According to harmonic transition-state theory on RPBE//rev-vdW-DF2, the splitting of CH2CCH* into CH2C* and CH* on the Ni2Al3(10-11) surface with aluminum as the outermost layer (remark: a much lower path may exist) has a log10 of the forward rate constant in s⁻¹ (200 °C) of -7.7, a log10 of the forward rate constant in s⁻¹ (300 °C) of -4.0, a log10 of the forward rate constant in s⁻¹ (400 °C) of -1.5 and a log10 of the backward rate constant in s⁻¹ (300 °C, per site at unit coverages) of -11.4.

According to r2SCAN-D4//ωB97X-D3(BJ), the gas-phase dissociative electron attachment e⁻ + LaCp2Br → LaCpBr⁻ + Cp (remark: not checked against measurements) has a thermochemical threshold energy at 0 K of 3.31 eV.

According to r2SCAN+rVV10, one triplet O2 molecule in amorphous phase of MgSiO3 (remark: not checked against measurements; a learned potential made the glass; the search can miss sites where the gas takes an electron or reacts) has a solution energy at the lowest site (from the free gas, negative if bound, median over 5 cells) of -0.01 eV and a solution energy at the lowest site with zero-point energy (from the free gas, negative if bound, median over 5 cells) of 0.04 eV.

At the r2SCAN ΔSCF on r2SCAN+rVV10 geometries level, a Cl atom (bonded to Ta) of intact adsorbed TaCl5 on distorted cubic TaN(100) without adsorbates (0.65 nm⁻² coverage) (remark: not checked against measurements; the thin slab distorts; the surface is metastable, as it has a lower form; the slab is probably too thin, so it may be 0.4 eV off) shows an initial-state part of the Cl 2p3/2 shift (relative to Cl bonded to Ta in gaseous TaCl5, a mean over 5 such atoms, after adding the adsorbate-free surface's work function) of -3.28 eV.

According to HSE06 on r2SCAN geometries, an O atom (bonded to 4 Zn; 3.86 Å from the defect) at an O vacancy holding two H (charge +2; as one H on metal and a hydroxyl; the missing O was bonded to 3 In and 1 Zn; nearest metals Zn at 1.7 Å, In at 2.0 Å, In at 2.6 Å, In at 3.0 Å and In at 3.6 Å) in indium zinc oxide (amorphous, 1 In per 3 Zn) (remark: such values missed their lab check; a learned potential made the glass) has a quadrupole coupling C_Q of ¹⁷O of -2.61 MHz.

At the HSE06 on r2SCAN+rVV10 geometries level, a bilayer of GaSe-type In2SeTe (Se-In-In-Te from the bottom) in AbbA BaaB stacking (atomic planes listed from the bottom, A/B/C for anions and a/b/c for cations) (remark: not checked against measurements) shows a theoretical band gap of 1.5 eV.

According to optB86b-vdW on r2SCAN geometries, Pt substituting for Nb (Pt_Nb) in Nb4N3 (I4/mmm) (lowest-energy inequivalent site) (remark: not checked against measurements) has a solution energy (against bulk Pt and bulk Nb) of 3.03 eV.

At the rev-vdW-DF2 on r2SCAN+rVV10 geometries level, the reaction B-N + CH3OH → B-OCH3 + H-N of one molecule with one B-N bond in amorphous SiBCN (hydrogen content 8 at.%, cell composition Si28B24N54C8H10) (one typical site, d(B–N) = 1.43 Å, attacked B bound to 2 N + 1 C, leaving N to 2 B + 1 Si, ∠(attacked–leaving–neighbor) = 107°, 120°) (remark: not checked against measurements; the glass is a bond-switching model; this glass's gap and easiest reactions may be those of defects) shows an energy of the molecule beside the bond before it reacts (relative to the free gas and the empty glass) of -0.94 eV.

According to PW6B95-D3(BJ)//ωB97X-D3(BJ), the precursor complex in the gas-phase ligand metathesis of W(CH3)3Cl3 with Al(CH3)3 giving W(CH3)4Cl2 and Al(CH3)2Cl (S = 0) (remark: not checked against measurements) has an enthalpy at 298 K relative to the separated reactants of -41.5 kJ/mol.

At the rev-vdW-DF2 level, atomic C on Si-terminated NbSi2(10-12) with 13.7 Si per nm² preadsorbed (slab area 1.53 × 10⁻¹⁴ cm² per cell) (remark: this method missed its lab check on clean surfaces; the layer has a lower arrangement that the search missed) shows a formation energy (against CH4(g) and H2(g)) of 1.63 eV and a change in adsorption energy from the clean surface (positive if weaker) of -0.14 eV.

According to r2SCAN ΔSCF on r2SCAN+rVV10 geometries, an O atom (bonded to C, and to Hf of the surface; accepting an H bond from O) of intact adsorbed acetylacetone (enol) on (001) facet of monoclinic-phase HfO2, fluorinated to 7.6 bridging F per nm² (0.95 nm⁻² coverage) (remark: its lab check passed, but had no case like this; one of several forms of this termination; the surface is metastable, as it has a lower form) has a core-level O 1s binding energy (from the vacuum level of the adsorbate-free surface, calibrated to one measured line) of 538.31 eV, a core-level O 1s binding-energy shift (relative to the substrate's own line) of 1.87 eV, an initial-state part of the O 1s shift (relative to the substrate's own line) of 1.03 eV and a final-state (screening) part of the O 1s shift (relative to the substrate's own line) of 0.84 eV.

According to LC-ωPBE-D3(BJ)/SMD//B3LYP-D4, the aqueous cleavage of the Zn-O bond of Zn(OH)(H2O)2-OZn(OH)(H2O)2 (a cluster model of an oxide of In, Ga, Zn or Sn, such as IGZO or ITO) by acetic acid (microsolvated by 3 extra waters, 1 mol/L etchant, metal binds the entering ligand first) (remark: this method missed its lab check; the change with temperature is unreliable; the metal has fewer neighbors than in many solids, so may react far more easily than its film; the metal may hold too few waters; ωB97M-V's barriers on metals are below measured ones; forms with a further bridge, which can be much lower, were left out) has a log10 of the Eyring rate per bond in s⁻¹ (80 °C, 1 mol/L of etchant) of 8.4.

At the r2SCAN level, Rh in an interstitial position (Rh_i) in Ti3SiC2 (P63/mmc) (remark: not checked against measurements) shows a solution energy (against bulk Rh) of -0.06 eV.

At the r2SCAN+rVV10 level, the band of the symmetric C-H stretch of CH3 bonded to C (2 modes per cell) at the reacting site before the step O-AlMe(OiPr)* + H2O → O-Al(OH)(OiPr)* + CH4 (earlier: AlMe2(OiPr) monomer binds at O-H and loses Me as CH4) on amorphous InGaZnO4 with 6.9 OH/nm² (computational cell 1.2 nm² in area) (remark: not checked against measurements; one small patch, and a learned potential made the glass) shows an infrared intensity (per cell, field normal to the surface) of 5.5 km/mol.

At the r2SCAN level, an O atom (bonded to 2 In and 1 Ga; 2.99 Å from the defect) at interstitial H (charge -1; as H on metal; nearest metals In at 1.9 Å, In at 1.9 Å, In at 2.4 Å, In at 3.1 Å and In at 3.2 Å) in indium gallium oxide (amorphous, 3 In per 1 Ga) (remark: not checked against measurements; a learned potential made the glass; usually not the lowest form at this charge; without the cell's charged background, about 0.2 eV higher per unit of positive charge; with the core hole its sign may differ) shows an initial-state O 1s binding-energy shift (relative to its element's mean in the defect-free film) of -0.44 eV and an initial-state O 1s binding-energy shift (relative to the same atom without the defect) of -0.09 eV.

According to optB86b-vdW on r2SCAN geometries, a substitutional Re dopant (Re_Hf) in Hf (P63/mmc) (remark: not checked against measurements) has a solution energy (against bulk Re) of 0.79 eV.

At the optB86b-vdW on r2SCAN geometries level, dissolved Ni in RuTi (Pm-3m) (rich limits set by the pure elements or spontaneous vacancies, ignoring other compounds) (remark: the same calculation in r2SCAN missed its lab check; this route is in doubt) shows an equilibrium activation energy of diffusion by Ru vacancies, from its most stable site (Ru-rich) of 6.94 eV, an equilibrium activation energy of diffusion by Ti vacancies, from its most stable site (Ru-rich) of 4.76 eV, an equilibrium activation energy of diffusion by Ru vacancies, from its most stable site (Ti-rich) of 4.91 eV and an equilibrium activation energy of diffusion by Ti vacancies, from its most stable site (Ti-rich) of 8.85 eV.

At the HSE06-D3(BJ)//r2SCAN+rVV10 level, the ligand transfer O* + Htfac → O-H* + tfac* (tfac = trifluoroacetylacetonate), which hands tfac to a top Mg atom (originally bonded to 5 O) on bare MgO(100) surface (periodic surface cell, 1.41 nm² in area) (remark: not checked against measurements) shows an adsorption energy before reaction (negative if bound) of -1.00 eV and a reaction energy (from the separated reactants to the product) of -1.82 eV.

At the PBEsol level, wurtzite AlN with 4.17% Si on the cation sublattice and 4.17% C on the anion sublattice (σ = 0, Al46Si2C2N46 SQS (one configuration), lowest path found for P reversal of 48 f.u., no constraint on the path) (remark: not checked against measurements) shows a switching barrier of 89.1 meV per formula unit.

According to r2SCAN+rVV10 on rev-vdW-DF2 geometries, an ordered monolayer of the carboxylic acid C5H10O2 (R-COOH → RCOO* + ½ H2, R = butyl) on bare RuAl(110) surface (Γ = 5.32 molecules nm⁻², 2/cell) (remark: not checked against measurements; r2SCAN+rVV10's magnetism here may be an artefact) has a reaction energy per molecule (from the uncoated surface and the gas, negative if favourable) of -1.65 eV and a work function of the uncoated surface of 4.81 eV.

According to DD-r2SCAN, N substituting for O (N_O) in HfZrO4 (Pc) (2Hf+2Zr-coordinated O site (mean 2.19 Å), net spin polarization 0 μB in the +7 charge state and 1 μB in the +6 charge state, +6 state taken in its metastable configuration) (remark: it has rearranged away from the named sites; one charge is never the lowest (negative U); an unsure charge correction; a lower structure may be missing; such values missed their lab check) has a vertical emission energy if radiative (electron capture at charge +7) of 1.16 eV and a vertical photoionization energy (electron release from charge +6) of 3.45 eV.

At the optB88-vdW on rev-vdW-DF2 geometries level, an ordered monolayer of the amine C8H19N (R-NH2 → RNH2*, R = octyl) on clean Nb(110) (Γ = 3.72 molecules nm⁻², 2/cell) (remark: not checked against measurements; noisy by about 0.05 eV) shows a work function of the uncoated surface of 4.70 eV.

At the HSE06 level, S added to a regular C-C bond near the SiO2/4H-SiC polar-face interface (model 4) (distance from interface 1 1.1 Å, within 4H-SiC, (0001) Si-face in contact with SiO2) (remark: one site in one model; shallow levels aren't counted; the defect moves or rebonds away from this site) shows a stable charge with the Fermi level at the VBM of 4H-SiC of 2 e and a stable charge with the Fermi level at the CBM of 4H-SiC of 0.00 e.

At the PBEsol ΔSCF on HSE06 geometries level, a Zr atom (bonded to 6 O at 2.04 to 2.32 Å; 2.3 Å from the defect's centre; 3.0 Å into the amorphous Hf0.5Zr0.5O2 from the SiO2/Hf0.5Zr0.5O2 interface nearest the channel's lower face) at an O vacancy (charge 0; 2.8 Å into the amorphous Hf0.5Zr0.5O2 from the SiO2/Hf0.5Zr0.5O2 interface nearest the channel's lower face) in a stack of Hf0.5Zr0.5O2/SiO2 (IL)/Si(001) (remark: atoms' shifts narrowly missed their lab check; one small model of the interface; without the defect, a final state kept from drawing electrons into an empty level; a final state kept from drawing electrons into an empty level) shows a core-level Zr 3d binding-energy shift (relative to the same atom without the defect) of -0.84 eV, an initial-state part of the Zr 3d shift (relative to the same atom without the defect) of -0.40 eV and a final-state (screening) part of the Zr 3d shift (relative to the same atom without the defect) of -0.44 eV.

At the r2SCAN level, a Zn atom (with a share of the trapped electrons; neighbours O at 1.94, 2.10 and 2.13 Å; nearest metal Zn at 2.38 Å; 1.65 Å from the defect) at an O vacancy (charge 0; the missing O was bonded to 4 Zn; nearest metals Zn at 1.6 Å, Zn at 1.7 Å, Zn at 1.9 Å, Zn at 2.4 Å and Zn at 3.1 Å) in amorphous Ga-Zn oxide (Ga:Zn = 1:5) (remark: a learned potential made the glass) shows a gain of s electrons in the atom's sphere (relative to the same atom without the defect) of 0.10.

At the r2SCAN+rVV10 level, the reaction Fe(CH3)2* → Fe vacancy + Fe(CH3)2(g) at a top Fe atom (originally bonded to 5 Cl) on (10-14) FeCl2 (periodic surface cell, 1.50 nm² in area) (remark: not checked against measurements; another spin state is close in energy; includes a rearrangement of the surface; the vacancy's form may be peculiar to r2SCAN+rVV10) shows a desorption energy of the etch product of 1.94 eV.

According to r2SCAN on HSE06 geometries, the Mg-Ga pair (Mg_Al–Ga_Al) in theta-Al2O3 (charge 0, spin 1/2, on the Al site with 4 O at a mean 1.77 Å and the Al site with 6 O at a mean 1.93 Å, about C1 symmetry, nucleus: O with 3 Al at 1.76 to 1.90 Å, 2.92 Å from the atom with the most spin) (remark: HSE06, which gave the structure, may spread the hole too far) has a quadrupole coupling eQVzz/h of ¹⁷O of 1.98 MHz and a net spin on the atom (in its Voronoi cell) of 0.054 electrons.

According to r2SCAN, a Zn atom (bonded to 3 O; 2.13 Å from the defect) at an O vacancy holding two H (charge +2; as one H on metal and a hydroxyl; the missing O was bonded to 4 Zn; nearest metals Zn at 1.8 Å, Zn at 1.9 Å, Zn at 2.1 Å, Zn at 2.4 Å and Zn at 3.4 Å) in gallium zinc oxide (amorphous, 1 Ga per 2 Zn) (remark: such values missed their lab check; a learned potential made the glass) has a quadrupole coupling C_Q of ⁶⁷Zn of 46.2 MHz and a field-gradient asymmetry η of 0.56.

According to transition-state theory on RPBE//r2SCAN+rVV10, the reaction NH3 → NH2* + H* (dissociative adsorption) on clean W(110) (slab model with a 1.13 nm² lateral cell) (remark: r2SCAN+rVV10 missed its lab check on barriers) has a log10 of the rate constant of crossing the barrier in s⁻¹ (from the adsorbed state, 100 °C) of 0.8, a log10 of the rate constant of crossing the barrier in s⁻¹ (from the adsorbed state, 200 °C) of 3.1, a log10 of the rate constant of crossing the barrier in s⁻¹ (from the adsorbed state, 300 °C) of 4.7 and a log10 of the rate constant of crossing the barrier in s⁻¹ (from the adsorbed state, 400 °C) of 5.8.

According to HSE06 on r2SCAN geometries, an O atom (bonded to 3 Ga; 3.03 Å from the defect) at an O vacancy (charge 0; the missing O was bonded to 2 Ga and 1 Zn; nearest metals Ga at 1.5 Å, Ga at 1.6 Å, Zn at 2.3 Å, Zn at 3.3 Å and Ga at 3.6 Å) in gallium zinc oxide (amorphous, 1 Ga per 1 Zn) (remark: such values missed their lab check; a learned potential made the glass) has a quadrupole coupling C_Q of ¹⁷O of 5.17 MHz.

According to r2SCAN, an O atom (neighbours In at 2.05 Å (which has 6 O), In at 2.14 Å (6 O), In at 2.24 Å (7 O), In at 2.57 Å (6 O)) in In2O3 (amorphous) (non-defective cell, melt-quench realization 6) (remark: not checked against measurements; a learned potential made the glass) has an initial-state O 1s binding-energy shift (relative to its element's mean in the defect-free film) of -0.41 eV.

According to r2SCAN+rVV10//rev-vdW-DF2, the reaction Ti(C6H6)2* → Ti(cyclo[CCHCHCHCHCH])(C6H6)* + H* on Si-terminated C54-TiSi2(111) precovered with 1.7 C6H6 per nm² (slab area 1.82 × 10⁻¹⁴ cm² per cell) (remark: the same calculation in rev-vdW-DF2 missed its lab check on clean surfaces' barriers; the barrier may be too low, as DFT didn't follow the whole path) has an activation barrier from the adsorbed reactant of 0.58 eV.